Simulation summary

formula, space group, system, functional, result
Hf2WN, "Immm, #71", -, r²SCAN+SOC, computed band gap 0.00 eV
NaGeP, P63mc, -, v2-sregTM, harmonic average of the effective mass of holes over crystal directions 0.435 m0
Mg2Y2LuIn, "P-3m1, #164", +1.5% biaxial strain in the (0001) plane, PBEsol, atomic volume 26.0 Å³ per atom
Be3Zn3S4Te2, "P3m1, #156", -, r²SCANh, computed lowest direct bandgap 2.437 eV
PbGe3, "R3m, #160", on the lattice of SnGe3, r2SCAN, mean nearest-neighbor separation 2.510 angstrom; mean distance d_avg of the 4 nearest atoms from the Pb site 2.634 angstrom
Cd2ZnSSe2, "Imm2, #44", -, Stillinger-Weber (force field), atomic volume 24.9 Å³ per atom
Co4Ti3Fe, "Im-3m, #229", -, vdW-DF-cx, formation energy from the elements -0.30 eV atom⁻¹
MgHgZn3S3Te2, Cm, -, r²SCANh, atomic volume 24.7 Å³ per atom